We ran HSE06 on a Si-on-O substitution in amorphous Al40O60 (remark: this method missed its lab check; a learned potential made the glass; only 2 of 6 sites gave a value) and found that its site-to-site standard deviation of the vertical transition level (0 → -1) relative to the valence band maximum is 0.22 eV.